r²SCAN gives a neutral Ag vacancy in La2ScAg (P4mm) (32-atom cell, from the pure elements) a formation energy of 1.23 eV.

DFT-LDA predicts that a neutral Mo-on-Hf antisite in HfMoO4 (I41/amd) (24-atom cell, from the pure elements) (remark: doubtful: it includes the strain energy of another functional's geometry) has a formation energy of 5.73 eV.

r2SCAN+D3(BJ) gives the neutral In_Sr defect in strontium indium nitride (SrIn₂N₂) (No. 194) (40-atom cell, from the pure elements) (remark: doubtful) a formation energy of 3.32 eV.

PET-OMat-S (machine-learned potential) predicts that the neutral V_Ni defect in intermetallic YNi₂Ga (No. 194) (32-atom cell, from the pure elements) has a formation energy of 1.00 eV.

GGA-PBEsol predicts that the neutral Cuᵢ defect in Ti₄Pt₄GeSi₃ (No. 121) (24-atom cell, from the pure elements) (remark: doubtful: it includes the strain energy of another functional's geometry) has a formation energy of 1.33 eV.

r²SCAN gives the neutral V_Sb defect in nickel gallium antimonide (Ni₅Ga₂Sb) (No. 139) (32-atom cell, from the pure elements) a formation energy of 2.61 eV.

optB88-vdW gives a neutral H interstitial in Pt3Te8 (R-3) (33-atom cell, Te-rich) (remark: doubtful: it includes the strain energy of another functional's geometry) a formation energy of 0.69 eV.

HSE gives a neutral Sn vacancy (site 1 of 3) in Ni2InSn (Pmm2) (24-atom cell, from the pure elements) (remark: doubtful: it includes the strain energy of another functional's geometry) a formation energy of 2.82 eV.

MACE-MPA-0 (machine-learned potential) predicts that a neutral Ag vacancy (next to 7 Ag, 2 Au and 2 Zn) in Au3Ag7Zn (P3) (33-atom cell, from the pure elements) has a formation energy of 0.64 eV.

r2SCAN+D3(BJ) predicts that the neutral Oᵢ defect in TeP₂O₆F₂ (No. 147) (33-atom cell, from the pure elements) has a formation energy of 1.23 eV.

SevenNet-l3i5 (machine-learned potential) predicts that the neutral V_Cd defect (next to 4 Se) in Cd₃SSe₂ (No. 186) (48-atom cell, from the pure elements) has a formation energy of 2.51 eV.

r2SCAN+D3(BJ) predicts that a neutral H interstitial in In2NP (P3m1) (36-atom cell, from the pure elements) (remark: doubtful) has a formation energy of -0.27 eV.

GGA-PBEsol predicts that the neutral V_Rh defect in intermetallic Mo₂IrRh (No. 25) (32-atom cell, from the pure elements) has a formation energy of 3.45 eV.

GGA-PBEsol predicts that the neutral V_Ti defect in titanium nitride (Ti₂N) (No. 164) (27-atom cell, N-rich) has a formation energy of 1.75 eV.

r2SCAN+D3(BJ)-ATM+SOC gives the neutral V_P defect in ordered GaP₀.₅As₀.₅ (No. 11) (32-atom cell, from the pure elements) (remark: doubtful: it includes the strain energy of another functional's geometry) a formation energy of 2.62 eV.

SevenNet-l3i5 (machine-learned potential) gives the neutral Liᵢ defect in barium lanthanum gold telluride (BaLaAuTe₃) (No. 11) (24-atom cell, from the pure elements) a formation energy of -1.27 eV.

GGA-PBEsol gives a neutral N vacancy in Zr3InCN (P-3m1) (36-atom cell, from the pure elements) a formation energy of 3.69 eV.

HSE predicts that the neutral Nᵢ defect in chromium tungsten nitride (CrWN₂) (No. 8) (32-atom cell, from the pure elements) (remark: doubtful: it includes the strain energy of another functional's geometry) has a formation energy of 4.47 eV.

r²SCAN gives a neutral H interstitial in MoNi8 (I4/mmm) (27-atom cell, Mo-rich) a formation energy of 0.01 eV.

GGA-PBEsol gives the neutral V_Si defect in a sheet of SiP (64-atom cell, P-rich) a formation energy of 2.53 eV.

GGA-PBEsol gives the neutral Alᵢ defect in tantalum phosphide (TaP) (No. 109) (36-atom cell, P-rich) (remark: doubtful) a formation energy of 3.54 eV.

HSE predicts that the neutral V_Se defect (5-fold site) in rubidium potassium selenide (RbKSe₅) (No. 8) (28-atom cell, from the pure elements) (remark: doubtful: it includes the strain energy of another functional's geometry) has a formation energy of 0.22 eV.

HSE gives the neutral V_Pt defect (site 1 of 3) in intermetallic La₂Pt₄AuSn₃ (No. 115) (30-atom cell, from the pure elements) (remark: doubtful: it includes the strain energy of another functional's geometry) a formation energy of 0.93 eV.

r2SCAN+rVV10 predicts that the neutral V_O defect (site 3 of 4) in magnesium nickel oxide (Mg₇NiO₈) (No. 123) (32-atom cell, from the pure elements) (remark: doubtful: it includes the strain energy of another functional's geometry) has a formation energy of 7.53 eV.